Simulation summary

We ran r2SCAN on InAl7N5P3 (Pm) and found that its cell length a is 5.968 Å, its length of lattice vector b is 3.442 Å, its c-axis lattice parameter is 11.15 Å, its theoretical density is 3.384 g/cm3, its mean nearest-neighbour (NN) spacing is 2.011 Å and its angle β between the conventional lattice vectors a and c is 90.44 degrees.
We ran r2SCAN on zinc-blende SnC (F-43m) and found that its cell length a is 5.052 Å, its theoretical density is 6.736 g/cm3, its mean nearest-neighbour (NN) spacing is 2.187 Å and its Sn–neighbour distance averaged over the 4 closest atoms is 2.187 Å.